1. titanium oxide TiO2 (No. 62), (001) slab, 9.1 Å film: GGA-PBE EA 4.09 eV [measured: TiO2 (rutile, P42/mnm): electron affinity 4 eV]
2. Ga2AlAs2Sb (P3m1), (11-20) surface, 4.2 Å film: GGA-PBE EA 3.70 eV
3. Ti2N2ClBr (No. 25), two-dimensional structure, 3 layers: PBE+D3(BJ) (remark: doubtful) EA 5.54 eV
4. AlBN2 (No. 156), (11-20) slab, 5.7 Å film: GGA-PBEsol EA 2.83 eV
5. tungsten molybdenum sulfide WMoS4 (No. 8), two-dimensional structure, 1 layer: HSE06@PBE EA 3.57 eV
6. AuBr (P42/ncm), sheet, 3 layers: PBE+D3(BJ) EA 3.75 eV
7. greenockite (CdS), (11-20) slab, 10.3 Å film: PW91 EA 4.33 eV [measured: CdS (P63mc): electron affinity 4.5 eV (approximate value)]
8. SnGeO4 (No. 119), (100) slab, 7.8 Å film: r²SCAN EA 4.90 eV
9. vanadium fluoride VF4, O substitutional on F (1-fold site) in a sheet, 12.5% O: PBE+U (remark: doubtful) EA 6.79 eV
10. Bi5SbTe9, neutral Te-site vacancy (site 5 of 9) in a sheet, 30-atom cell: HSE06@PBE EA 4.18 eV
11. gallium aluminum sulfide GaAl3S6 (No. 8), (010) slab, 7.2 Å film: GGA-PBEsol EA 4.37 eV
12. Pb2SSe (P4mm), (110) surface, 15.3 Å film: GGA-PBE EA 3.71 eV